Calculated properties

Calculations on Sr2Pt6GeAs in C2/m with r²SCAN yield a magnitude of CQ(Ge) of 41.9 MHz, a highest pure quadrupole resonance frequency of germanium of 6.98 MHz, an EFG Vzz (As) of 3.42 ×10²¹ V/m², an EFG asymmetry parameter η at the As site of 0.19, a magnitude of CQ(As) of 25.7 MHz and a highest pure quadrupole resonance frequency of arsenic of 12.9 MHz.

With r²SCAN, we obtain for CaCuZn4 in No. 51 a magnitude of CQ(Cu) of 9.71 MHz and a highest pure quadrupole resonance frequency of copper of 5.61 MHz.